First-principles data

r2SCAN+rVV10 on rev-vdW-DF2 geometries run on adsorbate-free TiN(100), ordered monolayer of the phosphonic acid C18H39O3P (R-PO(OH)2 → RPO3H* + ½ H2, R = octadecyl), 4.48 molecules per nm², 2 per cell (remark: not checked against measurements) finished: reaction energy per molecule (from the uncoated surface and the gas, negative if favourable) = -4.93 eV, work function of the uncoated surface = 2.78 eV